r2SCAN meta-GGA predicts that IrPdPt₆ (space group P4/mmm) has a lattice constant a of 3.935 Å and a lattice constant c of 7.822 Å.

r2SCAN meta-GGA predicts that AlN₂Y (space group P4̄m2) has a lattice constant a of 3.411 Å and a lattice constant c of 4.812 Å.

r2SCAN+D3(BJ) gives HfNbS₁₀Zr₃ (space group P3m1) a lattice constant a of 3.603 Å and a lattice constant c of 29.21 Å.

HSE06 hybrid DFT predicts that a Be dopant on a Mg site in NiAs-type MgTe (space group P6₃/mmc) (12.5% Be substitution) has a lattice constant a of 4.218 Å, a lattice constant c of 6.847 Å, a mean distance from the doped site to its 6 nearest neighbours of 2.842 Å and a change in volume per atom of 0.944 %.